Calculated properties

crystal; space group; method; result
tetragonal AsClMg2; P4/mmm, no. 123; r²SCAN; "density ρ 3.277 g/cm³; avg. NN distance r_NN 2.592 Å; a 3.942 Å; unit-cell parameter c 5.183 Å; avg. NN distance at the Mg site (6 neighbors) 2.722 Å"
LiSbAs2; I-42d; r²SCAN; "density ρ 4.379 g/cm³; avg. NN distance r_NN 2.573 Å; a 6.107 Å; unit-cell parameter c 11.33 Å; avg. NN distance at the Li site (4 neighbors) 2.564 Å"